formula; symmetry; theory; average electronic part of the relative permittivity; directionally averaged long-wavelength refractive index
K₂CdSiTe₄; I-42m; r²SCAN+D4; 6.024; 2.454